Computed values

Task: estimate the ωB97M-V/SMD//B3LYP-D4 result for the aqueous reaction Si(OH)(NH2)3 + H2O2 → NH3 + Si(OH)(NH2)2(OOH) (undissociated molecules at 1 mol/L in pure water, no explicit solvent) (remark: checked against only a few measurements).
Answer: ΔG_rxn at 25 °C -32.5 kJ/mol and electronic reaction energy -32.3 kJ/mol

Task: estimate the transition-state theory on RPBE with r²SCAN+rVV10's prefactor result for a single magnesium adatom at a close-packed step of W(110) (remark: the same calculation in r2SCAN+rVV10 missed its lab check on barriers).
Answer: adatom jump rate per path on the terrace at 25 °C 5e+08 s⁻¹, adatom jump rate per path on the terrace at 100 °C 2.9e+09 s⁻¹, adatom jump rate per path on the terrace at 250 °C 2.2e+10 s⁻¹ and adatom jump rate per path on the terrace at 400 °C 6.6e+10 s⁻¹

Q: What does r2SCAN meta-GGA give for Si on Hf's site near the interface of monoclinic HfO2(001) on amorphous SiO2 (5.8 Å into the monoclinic HfO2 from interface 1, at a site bonded to 7 O, Fermi level at the VBM of monoclinic HfO2, against Si and hcp Hf) (remark: one site in one model; includes a wider rearrangement of the stack; not checked against measurements)?
A: The formation energy of the defect with charge q = +2 is 4.06 eV.

Q: What does rev-vdW-DF2 give for the band of the bend of GeH bonded to three Ge (mixed with the Ge-B stretch of BH2 bonded to Ge; 7 modes per cell) at the reacting site after the step BH3(g) → BH2* + H* (at two bonded surface atoms (bare Ge and bare Ge)) on Ge(110) surface with all other sites capped by H (1.4 nm² supercell) (remark: not checked against measurements; the product may have lower forms)?
A: The IR intensity per cell from the dynamic dipole normal to the surface is 4.1 km/mol.

Task: estimate the HSE06 (partly with r²SCAN force constants) + T-matrix and Boltzmann transport result for Na substituting for Zn in indium gallium zinc oxide (ZnInGaO4) [No. 160] (modeled as ordered, q = -1 defects at 1E20/cm³, no phonon scattering by electrons or holes) (remark: the same calculation in r2SCAN missed its lab check on dopants that give free carriers; the defect's scattering is probably a little low; the change in the bonds probably reaches beyond the atoms calculated; the real, disordered material conducts heat much less well).
Answer: average inverse relaxation time for phonon-defect scattering at 0.5 THz (force-constant change ΔK only) 0.013 ns⁻¹, average inverse relaxation time for phonon-defect scattering at 1 THz (force-constant change ΔK only) 0.22 ns⁻¹ and average inverse relaxation time for phonon-defect scattering at 1.5 THz (force-constant change ΔK only) 1.9 ns⁻¹

Q: What does PBEsol ΔSCF on r²SCAN geometries give for O substituting for Sb in zinc-blende gallium antimonide [No. 216] (charge +1, atom: Sb with 4 Ga at 2.60 to 2.68 Å, 5.0 Å from the defect) (remark: such values missed their lab check, which had only other elements; one k-point can split like atoms by about 0.3 eV)?
A: The Sb 3d core-level shift relative to the perfect crystal is 0.24 eV.

Q: What does r2SCAN meta-GGA give for a missing Be atom next to In substituting for Be in wurtzite beryllium oxide (at the global minimum of its migration energy profile) (remark: a rival form or path lies close; not checked against measurements)?
A: The lowest diagonal component of the elastic dipole tensor in its principal axes, for charge state -1 and a Fermi level at the valence band edge (positive if it swells the crystal) is 11.6 eV, the middle principal elastic dipole moment at charge -1, Fermi level at VBM (sign convention: positive expands the crystal) is 21.9 eV and the P1 in the -1 charge state for EF = Ev (elastic dipole principal values ordered P1 ≥ P2 ≥ P3, positive for dilatation of the crystal) is 32.5 eV.

Q: What does rev-vdW-DF2 give for Al(CH3)3Cl* on Rh(100) (remark: this method missed its lab check)?
A: The formation energy relative to Al(s), CH4(g), HCl(g) and H2(g) is -0.42 eV.

Task: estimate the r²SCAN with semicore states result for an O atom (bonded to 1 In and 2 Ga at 1.81 to 2.18 Å) in amorphous In-Ga oxide (In:Ga = 1:1) (defect-free, quenched sample 5) (remark: such values missed their lab check; a learned potential made the glass).
Answer: ¹⁷O quadrupolar coupling constant C_Q 4.58 MHz

Task: estimate the r2SCAN meta-GGA result for a Zn atom (bonded to 4 O; 3.32 Å from the defect) at an O vacancy (charge 0; the missing O was bonded to 1 In, 1 Ga and 2 Zn; nearest metals Ga at 1.4 Å, Zn at 1.6 Å, Zn at 1.7 Å, In at 2.7 Å and Zn at 3.3 Å) in amorphous 5:1:6 indium-gallium-zinc oxide (remark: such values missed their lab check; a learned potential made the glass; the sign means little, as η is near 1).
Answer: ⁶⁷Zn quadrupolar coupling constant C_Q 17.2 MHz and asymmetry ηQ of the quadrupole coupling tensor 0.90

Q: What does TASK on r²SCAN geometries give for cadmium-doped GaAlAs2 (P-4m2) containing 3.4×10²⁰ cm⁻³ of substitutional Cd_Al (3.12% of that sublattice) (long-range-ordered alloy, regularly spaced neutral dopants, constrained to the pristine r2SCAN cell, no SO coupling) (remark: the same calculation in HSE06 missed its lab check)?
A: The theoretical doped-minus-undoped band gap difference using the host-like band edges is -0.085 eV.

Q: What does ωB97M-V/SMD//B3LYP-D4 give for the Si(CH2Cl)(CH3)2-OSiH3 cluster (model of a silylated oxide or low-k film) undergoing Si-O bond scission by water in aqueous solution (associative pathway in pure water, 3 extra explicit H2O) (remark: this method missed its lab check)?
A: The Gibbs free energy of the reactant complex relative to the separated reactants at 25 °C is 22.5 kJ/mol, the Gibbs energy of activation Δ‡G for TS1 measured from the isolated reactants (formation of the Si-O bond, 25 °C) is 125.1 kJ/mol, the Gibbs free energy of the first intermediate (adduct) relative to the separated reactants at 25 °C is 123.6 kJ/mol, the Gibbs free energy of the second intermediate (adduct) relative to the separated reactants at 25 °C is 132.7 kJ/mol, the G(TS3) − G(separated reactants) at 25 °C for Si–O bond breaking with 2 H transfers is 134.1 kJ/mol and the Gibbs free energy of the product complex relative to the separated reactants at 25 °C is 32.7 kJ/mol.

Q: What does PBEsol ΔSCF on r²SCAN+rVV10 geometries give for a Zn atom (in HOZn; bonded to O, and to 2 O of the surface) of the adsorbed product of the step O-ZnMe* + H2O → O-Zn(OH)* + CH4 (earlier: ZnMe2 binds at O-H and loses Me as CH4) on ZnO(0001) (wurtzite, hydroxylated, 5.6 bridging OH/nm²) (0.92 nm⁻² coverage) (remark: its lab check passed, but had no case like this; the slab has an unscreened polarization field; the slab's own field lowers the top's lines by roughly 0.2 eV against the substrate's; the product may have lower forms)?
A: The Zn 2p3/2 binding energy shift relative to the substrate peak is 0.96 eV.

Q: What does PBE0-D3(BJ)/SMD//B3LYP-D4 give for the aqueous Zn–S oxidation reaction between Br2 and the Zn(OH)(H2O)2–SH molecular cluster model of ZnS (stepwise oxidative pathway, 1 M etchant, 3 added explicit waters) (remark: this method missed its lab check; in ωB97M-V/SMD it lies below a neighboring minimum, so is no barrier from that side; includes the metal's uptake of water; the metal may hold too few waters)?
A: The ΔG(TS2) vs. separated reactants (Br–Br cleavage, 2 H transfers, 25 °C) is -50.3 kJ/mol.

Q: What does GGA-PBEsol give for polar orthorhombic (Pca21) ZrO2 with Lu on 6.25% of the cation sites and compensating vacancies on 1.56% of the O sites (on a (111) polar-phase template at +2% epitaxial strain, in its own energetically favored orientation, one Zr30Lu2O63 quasirandom configuration) (remark: not checked against measurements)?
A: The total energy relative to the ferroelectric orthorhombic (Pca2_1) film is 0.0 meV per formula unit.

Task: estimate the r2SCAN meta-GGA result for an O atom (bonded to 2 In and 2 Zn; 2.95 Å from the defect) at an O vacancy holding two H (charge 0; as two H on metals; the missing O was bonded to 1 Ga and 3 Zn; nearest metals Zn at 1.9 Å, Zn at 2.0 Å, Zn at 2.5 Å, Ga at 3.2 Å and Zn at 3.3 Å) in amorphous 2:1:3 indium-gallium-zinc oxide (remark: such values missed their lab check; a learned potential made the glass).
Answer: ¹⁷O quadrupolar coupling constant C_Q 2.24 MHz and asymmetry ηQ of the quadrupole coupling tensor 0.48

Task: estimate the RPBE result for interstitial C at the Σ5 (310)[001] symmetric tilt grain boundary in fcc Cu (one C atom per 0.20 nm² of boundary, pulled along its normal at 0 K with the lateral lattice held, 40-site bicrystal 3.6 Å across at its narrowest with boundaries 12 Å apart, strain counted from the clean bicrystal's length, tension positive).
Answer: normal traction at 18% strain 11.8 GPa, normal traction at 18.75% strain 8.8 GPa and normal traction at 19.5% strain 11.4 GPa

Task: estimate the ωB97X-D3(BJ) result for the gas-phase protonolysis TS for WBr5 + HCOOH → W(HCOO)Br4 + HBr (on the doublet potential energy surface).
Answer: length of the W-Br bond being cleaved 2.80 angstrom, Mayer bond order of the breaking W–Br bond 0.41, length of the H-O bond being cleaved 4.16 angstrom, Mayer bond order of the breaking H–O bond 0.00, bond-forming W···O distance 1.86 angstrom and Mayer bond order of the forming W-O bond 1.11

Task: estimate the PBEsol on HSE06 geometries result for Cl substituting for O in cubic yttrium oxide [No. 206] (charge -1, spin 1, about C1 symmetry, nucleus: Y with 5 O at 2.17 to 2.38 Å and 1 Cl at 2.64 Å, 3.96 Å from the atom with the most spin) (remark: hardly checked against measurements for such a metal; the orbital term is left out, and may be large; the isotropic part lacks core polarization).
Answer: isotropic HFCC of ⁸⁹Y -36.8 MHz and anisotropic ⁸⁹Y hyperfine parameter b (A∥ = a + 2b) -1.79 MHz

Q: What does HSE06+D3(BJ)//r²SCAN+rVV10 give for a 4-atom Pd cluster on α-cristobalite SiO2(101) with 4.9 F per nm² (lowest form found, unreacted with the surface) (remark: the same calculation in r2SCAN+rVV10 missed its lab check)?
A: The cohesive energy per atom of the adsorbed cluster, including its bonding to the surface, vs. free atoms (positive = bound) is 1.56 eV and the reaction energy for dissociation into adsorbed fragments of 2 and 2 atoms is 3.08 eV.

Q: What does harmonic transition-state theory on RPBE//rev-vdW-DF2 give for the dissociation of adsorbed CH3CHCH into adsorbed CH3CCH and H on the Si/Ti-terminated Ti5Si3(0001) surface (remark: the program warned about an electronic state; no saddle, as the path falls straight to the products)?
A: The log₁₀ of the forward rate constant kf (s⁻¹) at 200 °C is 12.3, the log₁₀ of the forward rate constant kf (s⁻¹) at 300 °C is 12.3, the log₁₀ of the forward rate constant kf (s⁻¹) at 400 °C is 12.3 and the log10 of the reverse rate constant in s⁻¹ at 300 °C, per site at unit coverages is -3.7.

Task: estimate the DD-PBE0 on r²SCAN geometries result for Mn interstitial in a-Si3N4 (total charge +1, EF halfway between the band edges, sample mean over cells with the metal at each cell's lowest-energy site) (remark: not checked against measurements; a learned potential made the glass; the guest binds to a flaw of the glass in some cells).
Answer: solution energy relative to an isolated Mn atom -2.49 eV

Q: What does HSE06-D3(BJ)//r²SCAN+rVV10 give for a neutral Y atom on Ga's site in clean GaN(0001)-2×2 with Ga adatoms (1.05 nm² cell) (remark: r2SCAN+rVV10 missed its lab check; includes a rearrangement of the surface)?
A: The ΔE(5 → 1, adatom-bearing site) for segregation between atomic layers (negative if favourable) is -0.15 eV, the E_seg from atomic layer 5 to a 3-fold surface-layer site (negative if favourable) is -1.79 eV and the fifth-to-third atomic layer segregation energy ΔE_seg (negative when energetically favored) is 0.03 eV.

Task: estimate the HSE06 on r²SCAN+rVV10 geometries result for antipolar Pbca-ZrO2 with 3.12% of the host cations replaced by silicon and 3.12% by titanium (zero pressure, one Zr30SiTiO64 SQS) (remark: not checked against measurements; the polar phase is strongly distorted).
Answer: total energy difference with respect to the polar Pca2_1 polymorph 19.2 meV per formula unit

Task: estimate the binary-encounter-Bethe (BEB) theory on Hartree-Fock orbitals with an ωB97M-V threshold result for gaseous TeMe(OtBu) (name: (tert-butoxo)(methyl)tellurium) (remark: this method missed its lab check).
Answer: peak electron-impact total ionization cross section (TICS) 19.7 Å²

Task: estimate the HSE06 ΔSCF on r²SCAN+rVV10 geometries result for a C atom (in C3H9Si; bonded to 3 H and Si; C-Si 1.87 Å) of the adsorbed product of the step SiMe3(NMe2) → SiMe3* + NMe2* on bare β-Si3N4(0001) (coverage 0.67 per nm²) (remark: not checked against measurements; the surface is metastable, as it has a lower form; the product may have lower forms).
Answer: C 1s binding energy shift vs. C bound to 3 H and Si in gas-phase DMATMS 0.09 eV

Task: estimate the r2SCAN meta-GGA result for a Zn atom (bonded to 4 O; 3.65 Å from the defect) (the lower in coupling of 2 such) at interstitial H (charge +1; as a hydroxyl; nearest metals Ga at 2.4 Å, Zn at 2.4 Å, Ga at 3.0 Å, Zn at 3.1 Å and Zn at 3.5 Å) in a-Ga-Zn-O (cation ratio Ga:Zn = 1:1) (remark: such values missed their lab check; a learned potential made the glass).
Answer: ⁶⁷Zn quadrupolar coupling constant C_Q -31.2 MHz and asymmetry ηQ of the quadrupole coupling tensor 0.77

Task: estimate the rev-vdW-DF2//r²SCAN+rVV10 result for the etch step *TaOCl2 + *Cl → TaOCl3(g) (the Ta is an adatom, and takes Cl from the terrace) on Ta(110) bearing 0.8 terrace Cl per nm² (surface unit cell of 1.23 nm²) (remark: not checked against measurements; a higher saddle may lie on the way).
Answer: E_act 0.62 eV, transition-state energy relative to the adsorbed products 0.09 eV and effective barrier including desorption, defined as the largest rise from any state to a later state 4.57 eV

Task: estimate the HSE06 on r²SCAN geometries result for an In atom (bonded to 5 O; to 6 O without the defect; 2.12 Å from the defect) at an O vacancy (charge 0; the missing O was bonded to 4 In; nearest metals In at 2.0 Å, In at 2.1 Å, In at 2.3 Å, In at 2.8 Å and In at 3.4 Å) in In2O3 in the amorphous state (remark: such values missed their lab check, which had only other elements; a learned potential made the glass; the structure isn't a minimum in HSE06; it may ionize in a larger cell).
Answer: quadrupole coupling constant C_Q of ¹¹⁵In -108 MHz

Task: estimate the r²SCAN on HSE06 geometries result for an interstitial H atom next to W substituting for Hf in monoclinic hafnium oxide (charge 0, spin 1/2, about C1 symmetry, nucleus: O with 1 H at 2.07 Å, 3 Hf at 2.09 to 2.26 Å and 1 W at 2.13 Å, 2.13 Å from the atom with the most spin) (remark: in a test radical the isotropic part was over 25% off the all-electron value).
Answer: isotropic ¹⁷O hyperfine constant A_iso 0.13 MHz and ¹⁷O anisotropic HFCC A_aniso (A∥ = A_iso + 2A_aniso) -3.85 MHz

Q: What does GGA-PBEsol give for Au_5 cluster on the clean InP(110) surface (non-reacted adsorption configuration) (remark: the same calculation in r2SCAN+rVV10 missed its lab check; may include a change of the surface itself; rests on an intact structure that is metastable against reacting with the surface; the flat form isn't level)?
A: The flat-lying to heaped or upright conversion energy is 0.67 eV.

Task: estimate the DD-PBE0 on HSE06 geometries result for a missing Ga atom next to Se substituting for As in zinc-blende gallium arsenide [No. 216] (charge -1, spin 1/2, about Cs symmetry, nucleus: Ga with 4 As at 2.43 to 2.48 Å, 2.43 Å from the atom with the most spin, mean of 2 alike) (remark: probably depends on the cell's size).
Answer: atomic spin population (Voronoi partitioning) 0.009 electrons